Computed values

MACE-MPA-0 (machine-learned potential) gives W in No. 229 (biaxial ε_∥ = -2%, (111) plane) an energy relative to the unstrained cell of 24.02 meV/atom and a mean in-plane stress, positive in tension of -12.39 GPa.
GGA-PBE predicts that alpha-GeTe in No. 160 (biaxial ε_∥ = -2%, (0001) plane) has an energy relative to the unstrained cell of 6.716 meV/atom and a mean in-plane stress, positive in tension of -1.862 GPa.
PET-OMat-S (machine-learned potential) predicts that CaF2-type CoSi₂ (uniaxial [001] strain of -3%) has an energy relative to the unstrained cell of 6.960 meV/atom and a uniaxial stress, positive in tension of -5.795 GPa.
GGA-PBE gives ordered Si₀.₅Ge₀.₂₅Sn₀.₂₅ in No. 115 (biaxial ε_∥ = -1.5%, (001) plane) an energy relative to the unstrained cell of 4.317 meV/atom and a mean in-plane stress, positive in tension of -1.832 GPa.
WC predicts that β-Li3N in P63/mmc (-3% uniaxial strain along [1-100]) has an energy relative to the unstrained cell of 3.105 meV/atom and a uniaxial stress, positive in tension of -4.014 GPa.
PET-MAD-S 1.6 (machine-learned potential) predicts that TiMoN2 in Imm2 (-2.4% biaxial strain in the (001) plane) has an energy relative to the unstrained cell of 22.20 meV/atom and a mean in-plane stress, positive in tension of -15.45 GPa.
PBE+D3(BJ) gives beta-cristobalite SiO₂ in No. 122 ((001) plane strained biaxially by +2.25%, remaining dimensions unchanged) an energy relative to the unstrained cell of 2.601 meV/atom and a mean in-plane stress, positive in tension of 1.260 GPa.
GGA-PBEsol gives SnSi₅ in No. 119 ((001) plane strained biaxially by +3%, remaining dimensions unchanged) an energy relative to the unstrained cell of 21.70 meV/atom and a mean in-plane stress, positive in tension of 4.965 GPa.
PET-OMat-S+D3(BJ) (machine-learned potential) gives Ga₂AlBN₄ in No. 111 (biaxial ε_∥ = +1.5%, (001) plane) an energy relative to the unstrained cell of 4.679 meV/atom and a mean in-plane stress, positive in tension of 5.090 GPa.
Stillinger-Weber (force field) predicts that sphalerite ZnTe ((001) plane strained biaxially by +1%, remaining dimensions unchanged) has an energy relative to the unstrained cell of 1.995 meV/atom and a mean in-plane stress, positive in tension of 1.117 GPa.
PET-OMat-S (machine-learned potential) gives O3-NaRhO₂ (biaxial ε_∥ = -4.5%, (0001) plane) an energy relative to the unstrained cell of 43.32 meV/atom and a mean in-plane stress, positive in tension of -14.15 GPa.
PBEsol+D3(BJ) predicts that ordered Ga₀.₅Al₀.₅Sb in No. 115 ((001) plane strained biaxially by +2.4%, remaining dimensions unchanged) has an energy relative to the unstrained cell of 12.39 meV/atom and a mean in-plane stress, positive in tension of 2.789 GPa.
GGA-PBEsol gives α-AlF₃ in No. 167 (biaxial ε_∥ = -1.5%, (0001) plane) an energy relative to the unstrained cell of 1.697 meV/atom and a mean in-plane stress, positive in tension of -0.878 GPa.
PET-MAD-S 1.6+D3(BJ) (machine-learned potential) predicts that ZnGeN₂ in No. 166 (biaxial ε_∥ = -2.4%, (0001) plane) has an energy relative to the unstrained cell of 20.64 meV/atom and a mean in-plane stress, positive in tension of -15.45 GPa.
PET-MAD-S 1.6 (machine-learned potential) predicts that B₃N₂As in No. 119 (biaxial ε_∥ = -1.6%, (001) plane) has an energy relative to the unstrained cell of 4.822 meV/atom and a mean in-plane stress, positive in tension of -6.042 GPa.
MACE-MPA-0 (machine-learned potential) gives GaBAs₂ in No. 115 (biaxial ε_∥ = +1.2%, (001) plane) an energy relative to the unstrained cell of 1.874 meV/atom and a mean in-plane stress, positive in tension of 1.349 GPa.
GGA-PBE gives B2 MgAg in Pm-3m (+0.8% biaxial strain in the (110) plane) (remark: doubtful) an energy relative to the unstrained cell of 0.934 meV/atom.
GGA-PBEsol predicts that galena (PbS) in No. 225 ((111) plane strained biaxially by +3%, remaining dimensions unchanged) has an energy relative to the unstrained cell of 17.68 meV/atom and a mean in-plane stress, positive in tension of 3.525 GPa.
Vashishta (force field) predicts that zinc-blende InP in F-43m (-1.2% uniaxial strain along [111]) has an energy relative to the unstrained cell of 1.071 meV/atom and a uniaxial stress, positive in tension of -1.121 GPa.
GGA-PBE predicts that ordered ZnS₀.₅Te₀.₅ in No. 156 (biaxial ε_∥ = +1%, (0001) plane) has an energy relative to the unstrained cell of 1.306 meV/atom and a mean in-plane stress, positive in tension of 1.050 GPa.
PET-OMat-S (machine-learned potential) gives rock salt CaSe ((001) plane strained biaxially by +2%, remaining dimensions unchanged) an energy relative to the unstrained cell of 7.679 meV/atom and a mean in-plane stress, positive in tension of 2.204 GPa.
MACE-MPA-0 (machine-learned potential) predicts that rock salt SrS (+1% [001] uniaxial strain, lateral dimensions fixed) has an energy relative to the unstrained cell of 0.894 meV/atom and a uniaxial stress, positive in tension of 1.000 GPa.
Tersoff (force field) gives 2H-Si₀.₅Ge₀.₅ (biaxial ε_∥ = -2.4%, (0001) plane) an energy relative to the unstrained cell of 16.00 meV/atom and a mean in-plane stress, positive in tension of -5.176 GPa.
EDIP (force field) gives 3C-SiC in F-43m (-1.2% uniaxial strain along [110]) an energy relative to the unstrained cell of 1.831 meV/atom and a uniaxial stress, positive in tension of -4.739 GPa.